Computed values

With r2SCAN, we obtain for the (110) surface of Ti2ZnSn in Pmmm (11.8 Å film) a surface energy of 1.34 J/m².

Calculations on the (110) surface of R-Nb2O5 in C2/m (11.0 Å film) with r2SCAN yield a surface energy of 0.74 J/m².

Calculations on a (11-20)-oriented rhombohedral CuGaTe<sub>2</sub> surface in R-3m (6.1 Å thick) with PBE yield a surface energy of 0.39 J/m².

Calculations on a (001)-oriented CrB-type BaPb surface (14.4 Å thick) with PET-OMat-S (machine-learned potential) yield a surface energy of 0.39 J/m².

With WC, we obtain for the (100) surface of InGaS2 in Pmn21 (9.4 Å film) (remark: doubtful: it includes the strain energy of another functional's geometry) a surface energy of 0.70 J/m².

Calculations on a (11-20)-oriented trigonal AgGaO<sub>2</sub> surface in P3m1 (6.2 Å thick) with LDA yield a surface energy of 0.35 J/m².

With PBE, we obtain for the (100) surface of CsAuO in Cmcm (11.6 Å film) (remark: doubtful: it includes the strain energy of another functional's geometry) a surface energy of 0.21 J/m².

Calculations on the (10-10) surface of MnBi in P63/mmc (7.3 Å film) with PET-OMat-S (machine-learned potential) yield a surface energy of 0.63 J/m².

With rev-vdW-DF2, we obtain for a (100)-oriented orthorhombic PdPtSi<sub>2</sub> surface in Pmn2<sub>1</sub> (3.5 Å thick) a surface energy of 1.36 J/m².

Calculations on the (11-20) surface of CoNiSi4 in R-3m (5.7 Å film) with PBE yield a surface energy of 1.57 J/m².

Calculations on the (100) surface of Co2HfSi2 in I4/mmm (3.7 Å film) with PET-OMat-S (machine-learned potential) yield a surface energy of 2.25 J/m².

With rigid-ion Morse (force field), we obtain for a (010)-oriented m-O<sub>2</sub>Zr surface (7.9 Å thick) a surface energy of 3.82 J/m². In the lab, O2Zr (monoclinic, P21/c) shows a mean surface energy of 2.9 J/m² (surface enthalpy, hydrated surface, averaged over facets, calorimetry on nanoparticles).

Calculations on a (10-10)-oriented trigonal CHfN<sub>2</sub>Ti<sub>2</sub> surface in P-3m1 (8.0 Å thick) with PBEsol yield a surface energy of 3.23 J/m².

Calculations on the (11-20) surface of NaLaO2 in R-3m (7.3 Å film) with LDA (remark: doubtful: it includes the strain energy of another functional's geometry) yield a surface energy of 1.09 J/m².

Calculations on the (11-20) surface of ZnSiPAs in R3m (7.8 Å film) with PBE yield a surface energy of 0.45 J/m².

With LDA, we obtain for the (11-20) surface of MgSnSTe in R3m (6.1 Å film) a surface energy of 0.46 J/m².

With PBE, we obtain for the (010) surface of PdNiGeSi in Pmn21 (5.7 Å film) a surface energy of 1.22 J/m².

With MACE-MPA-0+D3(BJ) (machine-learned potential), we obtain for a (001) slab of O<sub>2</sub>Ti(B) (6.3 Å thick) a surface energy of 0.64 J/m². In experiments on TiO2 (rutile, P42/mnm), the mean surface energy is 2.2 J/m² (surface enthalpy).

Calculations on a (100)-oriented orthorhombic HfW surface in Cmmm (10.0 Å thick) with MACE-MPA-0 (machine-learned potential) yield a surface energy of 2.09 J/m².

Calculations on a (001)-oriented rock-salt CSi surface (4.1 Å thick) with PW91 (remark: doubtful: it includes the strain energy of another functional's geometry) yield a surface energy of 1.36 J/m². Experiment gives CSi (hexagonal, P63mc) a mean surface energy of 3 J/m².

Calculations on a (10-11)-oriented corundum-type In<sub>2</sub>O<sub>3</sub> surface (6.9 Å thick) with PET-OMAD-S+D3(BJ) (machine-learned potential) yield a surface energy of 1.29 J/m².

With r2SCAN, we obtain for a (100)-oriented tetragonal OSeTh surface in P4/nmm (8.0 Å thick) a surface energy of 1.06 J/m².

Calculations on a (110)-oriented orthorhombic Hg<sub>2</sub>K surface in Imma (6.7 Å thick) with revPBE yield a surface energy of 0.53 J/m².

With LDA, we obtain for the (010) surface of PtPdTe4 in C2/m (6.1 Å film) (remark: doubtful: it includes the strain energy of another functional's geometry) a surface energy of 0.90 J/m².

With MACE-MPA-0 (machine-learned potential), we obtain for a (001)-oriented monoclinic MoN<sub>2</sub>O<sub>2</sub>Ti surface in C2/m (6.3 Å thick) a surface energy of 0.18 J/m².

With PBEsol, we obtain for a (001)-oriented monoclinic AgAu<sub>6</sub> surface in C2/m (19.1 Å thick) a surface energy of 1.21 J/m².

With PBE, we obtain for a (010)-oriented orthorhombic Al<sub>4</sub>CuTi surface in Amm2 (5.9 Å thick) a surface energy of 1.47 J/m².

With r2SCAN, we obtain for a (100)-oriented γ-N<sub>5</sub>P<sub>3</sub> surface in Imm2 (3.9 Å thick) a surface energy of 2.88 J/m².

Calculations on a (100)-oriented monoclinic NbSi<sub>4</sub>W surface in C2/m (4.0 Å thick) with r2SCAN (remark: doubtful: it includes the strain energy of another functional's geometry) yield a surface energy of 2.21 J/m².

With rigid-ion Morse (force field), we obtain for a (001)-oriented MgO surface (12.7 Å thick) a surface energy of 1.11 J/m². Experimentally, it has a surface energy of 1.15 J/m² ((001) face, extrapolated to 0 K).

Calculations on a (11-20)-oriented wurtzite AgBr surface (17.4 Å thick) with LDA yield a surface energy of 0.09 J/m².

With PBE, we obtain for a (0001)-oriented dhcp Pd surface (11.3 Å thick) (remark: doubtful: it includes the strain energy of another functional's geometry) a surface energy of 1.24 J/m². Experiment gives Pd (fcc, Fm-3m) a mean surface energy of 2.1 J/m².